Computed values

Formula; Case; Theory; Remark; Result
a-InGaZnO4 terminated by OH at an areal density of 6.9 nm⁻²; "band of the Ga-O stretch of O bonded to Ga and Si (mixed with the antisymmetric Si-Cl stretch of Cl bonded to Si; one mode per cell) at the reacting site before the step O-Si(SiCl3)Cl2* + H2O → O-Si(SiCl3)Cl(OH)* + HCl (earlier: Si2Cl6 binds at O-H and loses Cl as HCl; SiCl3 = trichlorosilyl), 1.2 nm² per periodic cell"; rev-vdW-DF2; one small patch, and a learned potential made the glass; mean length of the stretching bonds 1.830 Å
α-cristobalite SiO2(101) with 4.9 single silanols per nm²; "band of the Ta-O stretch of OH bonded to Ta (the lower in wavenumber of 2 such; one mode per cell) at the reacting site before the step Ta-O-H* + HfCl4 → Ta-O-HfCl3* + HCl (earlier: TaCl5 binds at O-H and loses Cl as HCl, then H2O replaces the grafted group's Cl with OH, releasing HCl (four times)), 1.6 nm² cell"; rev-vdW-DF2; -; mean length of the stretching bonds 1.998 Å
hydroxylated monoclinic HfO2(001), with 7.6 bridging OH per nm²; "band of the antisymmetric Hf-O stretch of O bonded to two Hf and Mo (mixed with the skeletal bend at Mo bonded to Cl and five O; skeletal bend at Hf bonded to seven O; one mode per cell) at the reacting site after the step O-H* + MoO2Cl2 → O-MoO2Cl* + HCl, 1.1 nm² cell"; r2SCAN+rVV10; the product may have lower forms; "mean length of the stretching bonds 2.047 Å; Cartesian force constant between the bond's two atoms (along the bond) 7.8 eV/Å²"
surface-hydroxylated α-Al2O3(0001) with bridge-bonded OH at an areal density of 15.3 nm⁻²; "band of the Si-O stretch of O bonded to two Al and Si (mixed with the bend of OH bonded to two Al; skeletal bend at Si bonded to three C and O; one mode per cell) at the reacting site before the step O-SiMe3* + Al2Me6 → O-Al2Me5* + SiMe4 (earlier: SiMe3(NMe2) binds at O-H and loses NMe2 as HNMe2), 1.4 nm² per periodic cell"; r2SCAN+rVV10; -; "mean length of the stretching bonds 1.650 Å; Cartesian force constant between the bond's two atoms (along the bond) 22.7 eV/Å²; share of the named motion in the band 33 %"